Compound & Case & Method & Remark & Charge state stable throughout the band gap of In$_{0.5}$Ga$_{0.5}$As [e] \\
\hline
oxygen vacancy (V_O) in the vicinity of the Al$_{2}$O$_{3}$/In$_{0.5}$Ga$_{0.5}$As(110) interface & 0.8 Å into the amorphous Al2O3 from interface 2, the lower (110) face of In0.5Ga0.5As against Al2O3, at a site bonded to 2 Al + 1 Ga & HSE06 hybrid DFT & one site in one model; shallow levels aren't counted; includes a wider rearrangement of the stack & 0.00 \\